Simulation summary

formula, symmetry, system, theory, remark, result
clean (0001) surface of ruthenium, -, "reaction Hf(NMe2)4 → C8H23HfN4* + H* (by C-H scission; Hf(NMe2)4 = tetrakis(dimethylamido)hafnium) at a full inhibitor layer of butanethiol (bound by BuSH → C4H9S* + ½ H2; 5.7 per nm²), 1.57 nm² cell, gas at 10 Pa", transition-state theory on r2SCAN+rVV10, "not checked against measurements; a surface atom is drawn up, over an unknown barrier; from a constrained structure, not a true saddle; the final products' energy is unknown; with estimated vibrations", "log10 of the net rate per site in s⁻¹, ignoring competing reactions (150 °C) -58.3; log10 of the net rate per site in s⁻¹, ignoring competing reactions (250 °C) -48.5; log10 of the net rate per site in s⁻¹, ignoring competing reactions (350 °C) -41.7"
reaction Mo((CH3)3CN)2(N(CH3)2)2(NH2)* + H* → Mo((CH3)3CN)2(N(CH3)2)(NH2)* + HN(CH3)2* on Mo/N-terminated β-Mo2N(001), -, -, optB88-vdW//rev-vdW-DF2, the same calculation in rev-vdW-DF2 missed its lab check, activation barrier from the separately adsorbed reactants 1.23 eV
quartz (SiO2), #154, "substitutional carbon on the silicon site adjacent to a silicon vacancy, charge -4, C1 symmetry", RPBE at r2SCAN's lattice, the structure may be metastable in r2SCAN, bond length C-O (the shortest at the defect) 1.211 Å
substitutional Ta on the W site in freestanding 2H-WSe2 monolayer, -, -, rev-vdW-DF2, "depends on the cell's size; a carrier spreads over the cell; a lower bound, as the guest's own compounds aren't counted; not checked against measurements", "formation energy when neutral (W-rich, with Ta from bcc Ta) -0.61 eV; formation energy when neutral (Se-rich, with Ta from bcc Ta) -2.09 eV"
reaction of H3O⁺(aq) with the SnO2 model cluster Sn(OH)3-OSn(OH)3 that hydrolyzes the Sn–O bond, -, "2 further explicit waters, etchant at 1 mol/L, hydrolysis", ωB97M-V/SMD//B3LYP-D4, "this method missed its lab check; includes the metal's uptake of water; the metal may hold too few waters; forms with a further bridge, which can be much lower, were left out", "Gibbs energy of the reactant complex relative to the separated reactants (25 °C) -83.7 kJ/mol; Gibbs energy of the transition state relative to the separated reactants (Sn-O breaks, 25 °C) -28.7 kJ/mol; Gibbs energy of the product complex relative to the separated reactants (25 °C) -34.9 kJ/mol"
the gas-phase reaction OsO → Os + O, -, -, a collision-limit estimate on ωB97M(2)//PBE0-D3(BJ), not checked against measurements; spin-orbit coupling is treated only roughly; a ground state's spin is unsure, log10 of an upper bound on the high-pressure rate constant in s⁻¹ (200 °C) -39.3; log10 of an upper bound on the high-pressure rate constant in s⁻¹ (300 °C) -29.6; log10 of an upper bound on the high-pressure rate constant in s⁻¹ (400 °C) -22.9
gas-phase dissociative electron attachment e⁻ + 1-C6H12 → CH3CH2CH2CHCHCH2 + H⁻, -, parent molecule: 1-hexene, PBE0-D3(BJ)//ωB97X-D3(BJ), not checked against measurements, thermochemical threshold energy at 0 K 2.78 eV
amorphous HfO2 film surface with an areal OH density of 6.7/nm², -, "tetrakis(dimethylamido)hafnium adsorbed on a full inhibitor layer of hexanethiol (bound by HexSH + OH* → C6H13S* + H2O; 4.2 per nm²), less one molecule per cell,, 1.19 nm² cell, gas at 10 Pa", transition-state theory on HSE06-D3(BJ)//r2SCAN+rVV10, not checked against measurements; one patch of a glass that a learned potential made; the reference layer relaxed to a lower form; with estimated vibrations, "log10 of the equilibrium fractional coverage by the intact molecule, ignoring reactions (250 °C) -8.4"
Ir(PF3)2 adsorbed on the Ir (111) facet, -, -, rev-vdW-DF2, this method missed its lab check, "formation energy (against Ir(s), HF(g), PH3(g) and H2(g)) -4.89 eV"
non-crystalline In–Ga–Zn oxide with [In]:[Ga]:[Zn] = 1:2:1, -, "Ga atom (bonded to 4 O; 3.80 Å from the defect) at an O vacancy holding two H (charge +2; as one H on metal and a hydroxyl; the missing O was bonded to 1 In, 2 Ga and 1 Zn; nearest metals Zn at 1.8 Å, In at 2.0 Å, Ga at 2.4 Å, Ga at 2.8 Å and Ga at 3.2 Å)", LAK on r2SCAN geometries, such values missed their lab check; a learned potential made the glass; includes a lasting rearrangement of the glass, quadrupole coupling C_Q of ⁷¹Ga 10.8 MHz
the gas-phase dissociative electron attachment e⁻ + CF3OCF=CF2 → CF2CFO⁻ + CF3, -, parent molecule: perfluoro(methyl vinyl ether), ωB97M-V//ωB97X-D3(BJ), not checked against measurements, thermochemical threshold energy at 0 K 0.38 eV
the first intermediate in the aqueous cleavage of the Si-O bond of Si(OH)3-OH by H2SO4, -, "3 further explicit waters, etchant at 1 mol/L, its parts already together, associative path; at this point: adduct", ωB97M-V/SMD//B3LYP-D4, -, Si-O Wiberg bond order (bond to the leaving group) 0.73; intrinsic atomic orbital charge on the central Si 1.88 e; intrinsic atomic orbital charge on the leaving O -0.92 e